{"formula": "Rb4Hg2O (010) surface", "sg": "C2/m", "case": "10.6 Å thick layer", "xc": "HSE", "N(E) within ~0.2 eV of EF [states/eV per atom]": 0.459}
{"formula": "K2PbMo2O8", "sg": "R-3m", "xc": "G0W0+BSE", "lowest direct exciton binding energy [eV]": 1.081, "excitation energy of the lowest-lying bright excitonic state [eV]": 4.517, "refractive index at 589 nm including excitonic effects": 1.969}
{"formula": "Mg4Au5Al", "sg": "P4/mmm", "case": "neutral B interstitial, 40-atom cell", "xc": "GGA-PBEsol", "N(E) within ~0.4 eV of EF [states/eV per atom]": 0.267}
{"formula": "ZrIn3", "case": "slab cut parallel to the (100) plane, thickness of about 11 Å, with substitution of the outermost In by Mg", "xc": "GGA-PBEsol", "computed band gap Eg [eV]": 0.00}
{"formula": "La3B4 (100) surface", "sg": "Immm", "case": "4.8 Å thick layer", "xc": "GGA-PBEsol", "γ_surf [J/m²]": 1.60}
{"formula": "Ir3PtCu4", "sg": "C2/m", "xc": "HSE", "N(E) within ~0.4 eV of EF [states/eV per atom]": 0.780}
{"formula": "MgRu2B2", "sg": "P4/mbm", "case": "platinum incorporated on the ruthenium sublattice (Pt_Ru), 1 out of 12", "xc": "r2SCAN+rVV10", "N(E) within ~0.4 eV of EF [states/eV per atom]": 0.326}
{"formula": "Nb3Ru", "sg": "Fm-3m", "case": "hafnium incorporated on the niobium sublattice (Hf_Nb) (next to 8 Nb), 1 out of 24", "xc": "PET-OMat-S (machine-learned potential)", "energy of substitution [eV]": 0.48}